Calculated properties

Compound & Space group & Case & Method & Remark & Result & observed \\
\hline
BaAlSi & P-6m2 & - & LDA & doubtful: it includes the strain energy of another functional's geometry & formation energy per atom -0.42 eV per atom & - \\
Ta2W4C5N & Cm & - & r²SCAN & - & formation energy per atom -0.34 eV per atom & - \\
Al3PAs2 (11-20) surface & P3m1 & 9.9 Å film & GGA-PBE & - & EA 4.55 eV & - \\
Li2MnN2 & P-3m1 & - & LDA & - & max. atomic spin moment ms 2.982 Bohr magnetons & - \\
ZrSnS2Se2 & Pm & phosphorus replacing selenium (next to 2 Sn and 1 Zr), 1 in 8 & PBE+D3(BJ) & - & substitution energy E_sub 1.72 eV & - \\
As2Se3 & C2/m & sheet, 1 layer & PBE0@PBE & - & EA 3.87 eV & - \\
zinc-blende GaP & F-43m & Mg substituting for Ga, 25% Mg & GGA-PBEsol & - & calculated maximum gap around the Fermi energy 1.069 eV; calculated occupied-unoccupied gap 0.000 eV & undoped GaP (F-43m): band gap 2.27 eV \\
CsLi2AuS2 & C2/m & - & mBJ & doubtful & effective mass of electrons 0.64 m_0 & - \\
hafnium oxysulfide & P213 & - & GGA-PBEsol & - & mean atomic volume 15.1 Å^3/atom & - \\
FeNbSe4 & P-6m2 & neutral niobium vacancy, 24-atom cell & rev-vdW-DF2 & - & mean radial shift ⟨Δr⟩ of the defect's first neighbours (negative if inward) 0.013 angstrom; maximum atomic displacement in the host lattice 0.079 angstrom & - \\
TiNiSi2 (100) surface & Pmn21 & 5.7 Å film & PET-OMat-S (machine-learned potential) & - & surface formation energy 1.40 J m-2 & - \\
Fe3CoIr3In & Pmmm & - & r²SCAN & - & calculated Eg 0.00 eV & - \\
NiAl7 & P-1 & neutral nickel vacancy, 32-atom cell, Al-rich & r²SCAN & - & energy of formation 0.73 eV & - \\
PtCuAl3 & P3m1 & palladium replacing platinum, under +2% of biaxial strain in the (0001) plane, 1 in 9 & r²SCAN & - & substitution energy E_sub 0.72 eV & - \\
Sc6InN7 & Immm & neutral scandium vacancy (site 1 of 3), 28-atom cell, from the pure elements & revPBE & doubtful: it includes the strain energy of another functional's geometry & energy of formation 9.27 eV & - \\
B2 W0.5Mo0.5 (110) surface & Pm-3m & 9.0 Å film & PET-MAD-S 1.6 (machine-learned potential) & - & surface formation energy 3.24 J m-2 & - \\